Simulation summary

RhMo2Ti2 (I4/mmm), Hf atom occupying a Mo lattice site (HfMo), 1 out of 10 / MN15-L / density of states within about 0.4 eV of the Fermi level: 0.555 states/eV per atom
Ga4Zr8CN3 (P-3m1), neutral Zr vacancy (VZr) (site 4 of 4), 48-site supercell / DFT (r2SCAN) / density of states within about 0.4 eV of the Fermi level: 0.346 states/eV per atom
Nb2Zr2Hf3N7 (R3m), Sn atom occupying a Hf lattice site (SnHf) (site 2 of 3), 16.7% Sn doping / SG4 / density of states within about 0.4 eV of the Fermi level: 0.307 states/eV per atom
MoTiZr3C5 (Cm), neutral O interstitial defect (O_i), 30-site supercell / hybrid DFT (HSE06) (remark: doubtful: the cells may differ in a second way, such as a distortion that only some of them made, so their differences needn't come from the stated change) / density of states within about 0.4 eV of the Fermi level: 0.107 states/eV per atom
ZrScN (P3m1), O atom occupying a N lattice site (ON), 1 out of 9 / rVV10 / density of states within about 0.4 eV of the Fermi level: 0.797 states/eV per atom
BiYSe (P4/nmm), S atom occupying a Se lattice site (SSe), 25% S doping / MS-PBEl (remark: doubtful: the k-mesh, or the interpolation on it, may be too coarse) / density of states within about 0.4 eV of the Fermi level: 0.220 states/eV per atom
Cu3SbSe4 (I-42m), Ag atom occupying a Cu lattice site (AgCu) (site 1 of 2), 1 out of 12 / optB86b-vdW / density of states within about 0.4 eV of the Fermi level: 0.374 states/eV per atom
Cu2RhBa (R3m), Cs atom occupying a Ba lattice site (CsBa), 1 out of 8 / vdW-DF3-opt2 / density of states within about 0.4 eV of the Fermi level: 0.564 states/eV per atom
Al3Zn3Ta2 (Pmmm), neutral Al antisite on the Ta site (AlTa), 32-site supercell / r2SCAN+rVV10 / density of states within about 0.4 eV of the Fermi level: 0.296 states/eV per atom
Co10HfLa (Pmmm) / WC / density of states within about 0.4 eV of the Fermi level: 1.399 states/eV per atom / spin polarisation near the Fermi level: -67.70 % / largest spin moment on one atom: 1.451 μB
CoHfAs (Pnma), neutral Co vacancy (VCo), 24-site supercell / optB86b-vdW / density of states within about 0.4 eV of the Fermi level: 0.492 states/eV per atom
AlInMg6 (P4/mmm) / r2SCAN+rVV10 / density of states within about 0.4 eV of the Fermi level: 0.394 states/eV per atom